DFT results

- monoclinic TiPt3Al (space group C2/c, #15): r2SCAN shortest Pt–Al bond length 2.59 Å, shortest Ti–Pt bond length 2.61 Å